Computed values

Q: What does r²SCAN, with a core hole give for LuO(OH)·H2O [P2_1, No. 4] (element: O)?
A: The mean O 1s BE (with core hole) is 529.71 eV and the ΔE_B of O 1s (max − min over sites) is 2.73 eV.

Task: estimate the r²SCAN, with a core hole result for rhombohedral double perovskite Ba2BiTaO6 (element: O).
Answer: mean O 1s BE (with core hole) 528.71 eV and ΔE_B of O 1s (max − min over sites) 0.00 eV

Q: What does r²SCAN, with a core hole give for C2H2O4 [P2_1/c, No. 14]?
A: The mean O 1s BE (with core hole) is 530.98 eV and the ΔE_B of O 1s (max − min over sites) is 1.20 eV.